Computed values

tetragonal Cu1 Hf1 In1 Pt1 (P4₂22, #93) | DFT-PBEsol | V/N: 17 Å^3/atom
tetragonal Cr1 Ni3 (I4/mmm, #139) | DFT (LDA) | V/N: 10 Å^3/atom